Calculated properties

W2Mo3S2Se8 [Cm, #8], nanosheet, 1 layer | HSE12s | electron affinity 3.87 eV